Hf₅CuZn₄ (P4/mmm)
functional: PBEsol
electronic density of states near the Fermi level (within about 0.4 eV): 0.670 states/eV per atom

CrPt₂Pd (P4/mmm), Mn atom occupying a Cr lattice site (Mn_Cr), sublattice concentration 1/8
functional: r2SCAN
electronic density of states near the Fermi level (within about 0.4 eV): 1.121 states/eV per atom
spin polarization around the Fermi energy: 40.26 %
maximum local spin moment: 4.202 μ_B

Ca₄RhAu₃ (R-3m), neutral Au vacancy (V_Au) (8-fold site), 32-atom host supercell
functional: r2SCAN+SOC
electronic density of states near the Fermi level (within about 0.4 eV): 0.460 states/eV per atom

Mg₂Hf₂Pt₃ (R3m)
functional: r2SCAN
electronic density of states near the Fermi level (within about 0.4 eV): 0.303 states/eV per atom

CsCl-type ScPd, neutral Sc vacancy (V_Sc), 32-atom host supercell
functional: PBEsol
electronic density of states near the Fermi level (within about 0.4 eV): 0.663 states/eV per atom

Nb₂CuZn₃ (P6₃/mmc), neutral Nb vacancy (V_Nb), 36-atom host supercell
functional: r2SCAN+D3(BJ)
electronic density of states near the Fermi level (within about 0.4 eV): 0.643 states/eV per atom

Lu₂Ir₂O₇ (Fd-3m)
functional: BLYP
electronic density of states near the Fermi level (within about 0.4 eV): 0.459 states/eV per atom

NbRhAs₂ (Pnma)
functional: r2SCAN-L
electronic density of states near the Fermi level (within about 0.4 eV): 0.501 states/eV per atom

MgRh₄In₃ (I4/mmm)
functional: PBEsol
electronic density of states near the Fermi level (within about 0.4 eV): 0.263 states/eV per atom
VRH shear modulus G: 80.44 GPa
E_Hill: 207.6 GPa
C11: 282.9 GPa
C12: 88.39 GPa
C13: 124.7 GPa

RuO₂ (Pa-3)
functional: r2SCAN+rVV10
electronic density of states near the Fermi level (within about 0.4 eV): 0.500 states/eV per atom

Ca2Pd2In (C2/c)
functional: PBEsol
electronic density of states near the Fermi level (within about 0.4 eV): 0.429 states/eV per atom
VRH shear modulus G: 26.62 GPa
E_Hill: 70.25 GPa
polycrystalline Poisson's ratio ν (Hill average): 0.320
vL (polycrystal): 4.068 km/s
vt (polycrystal): 2.095 km/s

Na₃HgF₆ (R3), neutral Cu in an interstitial position (Cuᵢ), 30-atom host supercell
functional: LDA
electronic density of states near the Fermi level (within about 0.4 eV): 0.191 states/eV per atom
spin polarization around the Fermi energy: -10.97 %
total spin moment per cell: 2 μ_B
maximum local spin moment: 0.987 μ_B